- germanium(II) bromide in #164: LDA calculated band gap 1.86 eV
- AsC$_{2}$GaMn$_{4}$ in #187, under 3 GPa: GGA-PBEsol calculated band gap 0.00 eV
- V5Mn3 in P4/mmm: r²SCAN calculated band gap 0.00 eV
- Ag$_{2}$Al$_{6}$MoNi in #38, -2% uniaxial strain parallel to [100]: MS-PBEl calculated band gap 0.00 eV
- CdPb$_{2}$SnTe$_{4}$ in #166: evGW0@r2SCAN calculated band gap 0.37 eV
- IrSn$_{2}$ in #225, +1.6% equibiaxial strain in (001): HLE17 calculated band gap 0.00 eV; vs measured: unstrained IrSn2 (Fm-3m): band gap = 0 eV (a metal, no gap)
- C$_{8}$Si$_{4}$TaTiW$_{2}$ in #8: GGA-PBEsol calculated band gap 0.00 eV
- AsH$_{4}$Rb in #5: HSE calculated band gap 2.65 eV
- CoRuSb$_{2}$Ti$_{2}$ in #160, with the lattice vectors of Ti$_{2}$FeCoSb$_{2}$: r²SCAN calculated band gap 0.00 eV
- rutile-type nickelous fluoride: HSEsol calculated band gap 5.71 eV; vs measured: band gap = 9.0 eV
- Cu2MgSiTe4 in Amm2, using the MgCu2GeTe4 cell parameters: HSE calculated band gap 0.00 eV
- MoRb4S4 in No. 215: WC calculated band gap 0.29 eV